Task: estimate the B3LYP-D4/C-PCM result for the third transition state in the aqueous cleavage of the Si-Ge bond of Si(GeH3)3-GeH3 (a cluster model of SiGe) by F⁻ with NH4⁺ (3 further explicit waters, etchant at 1 mol/L, its parts already together, associative path; at this point: 2 H transfers).
Answer: Si-Ge distance (bond to the leaving group) 5.089 Å and magnitude of the imaginary frequency 1370 cm-1

Task: estimate the r2SCAN result for Pd_i in bixbyite Sc2O3 (remark: the spin is unsure; a lower state may be missing).
Answer: local moment on the Pd atom (charge +2, in its PAW sphere) 1.12 μB and local moment on the Pd atom (charge +1, in its PAW sphere) 0.67 μB

Q: What does transition-state theory with Eckart tunneling on ωB97M-V//ωB97X-D3(BJ) give for the reaction of MoBr4 with H2O2 to form Mo(OOH)Br3 and HBr in the gas phase (remark: this method missed its lab check on rates)?
A: The log10 of the reaction probability per collision (100 °C, high-pressure limit) is -6.5, the log10 of the reaction probability per collision (200 °C, high-pressure limit) is -6.2, the log10 of the reaction probability per collision (300 °C, high-pressure limit) is -5.9 and the log10 of the reaction probability per collision (400 °C, high-pressure limit) is -5.6.

Q: What does HSE06 ΔSCF on r2SCAN+rVV10 geometries give for a C atom (bonded to 3 H and Al; one of 2 alike) of intact adsorbed AlMe2(OiPr) on amorphous Al2O3 with 7.2 F atoms/nm² (surface concentration Γ = 0.90 nm⁻²) (remark: its lab check passed, but had no case like this; one small patch, and a learned potential made the glass; the surface is metastable, as it has a lower form; a bond of the surface opens)?
A: The core-level C 1s binding energy (from the vacuum level of the adsorbate-free surface, calibrated to one measured line) is 289.17 eV.

Task: estimate the RPBE on r2SCAN geometries result for Rh diffusing by the vacancy mechanism in TaSi2 (No. 180) (on the Ta sublattice, in a pair with one Ta vacancy) (remark: the same calculation in r2SCAN missed its lab check; an upper bound; a lower path may be missing).
Answer: activation energy of diffusion at a fixed vacancy concentration 4.98 eV

Task: estimate the ωB97X-D3(BJ) result for the gas-phase reaction MoCp2 + SiH3NHSiH3 → MoH(N(SiH3)2)Cp2 (second reactant: a molecular model of an imide bridge; surface modeled: silicon nitride).
Answer: activation entropy at 298 K and 1 bar (from separated reactants, singlet path) -211.1 J/(mol K) and zero-point contribution to the activation enthalpy (from separated reactants, singlet path) 3.3 kJ/mol

Q: What does r2SCAN+rVV10 give for the anatase polymorph of TiO2 with 1 La and 1 V incorporated substitutionally at Ti sites for every 16 formula units (most stable arrangement identified, P1 cell fully relaxed at 0 GPa) (remark: not checked against measurements)?
A: The mean bond length of Ti is 1.943 Å, the shortest bond of Ti is 1.762 Å, the effective coordination number of Ti is 5.7, the largest displacement of Ti from its ideal site is 0.36 Å, the mean bond length of V is 1.783 Å and the shortest bond of V is 1.608 Å.

Task: estimate the r2SCAN-D4//ωB97X-D3(BJ) result for a ligand-transfer intermediate in the gas-phase reaction W(CH3)F5 + Al(CH3)3 → W(CH3)2F4 + Al(CH3)2F (on the singlet surface, new bonds made with the old ones still present) (remark: not checked against measurements).
Answer: enthalpy at 298 K relative to the separated reactants -86.7 kJ/mol

Task: estimate the r2SCAN+rVV10 on rescaled r2SCAN geometries result for N_i in Ti5Si3 (No. 193) (energetically preferred site, N with 6 neighboring Ti, referenced to N2 gas) (remark: not checked against measurements).
Answer: solution energy (without zero-point energy) -4.07 eV and solution energy (with zero-point energy from r2SCAN) -4.06 eV

Task: estimate the HSE06 result for an O atom (bonded to 1 H at 0.98 Å, 1 Si at 1.82 Å and 1 Hf at 2.20 Å; bonded to the added H; 0.6 Å into the amorphous SiO2 from the interface) at an O vacancy with added H (charge +3; 1.4 Å into the amorphous SiO2 from the interface) in a stack of (100)-oriented orthorhombic Hf0.5Zr0.5O2 on amorphous SiO2 (remark: one small model of the interface; the alloy is an ordered stand-in; includes a wider rearrangement of the stack; atoms move off their sites; the passivant doesn't stay bonded at the defect).
Answer: intrinsic-atomic-orbital (IAO) charge of O (ground state) -0.78 e

Q: What does rev-vdW-DF2 give for the band of the rock of NH2 bonded to Si (5 modes per cell) at the reacting site before the step N-H* + Hf(NEtMe)4 → N-Hf(NEtMe)3* + HNEtMe on β-Si3N4(0001) with 6.0 NH2 and 6.0 NH per nm² (1.5 nm² cell) (remark: not checked against measurements)?
A: The infrared intensity (per cell, field normal to the surface) is 6.0 km/mol.

Task: estimate the HSE06 result for Be migration by the vacancy mechanism in zinc-blende InP (F-43m) (path: the lowest for long-range travel, on In's site, paired with a vacancy of In, charge -4) (remark: the pair may not be bound).
Answer: migration barrier 2.16 eV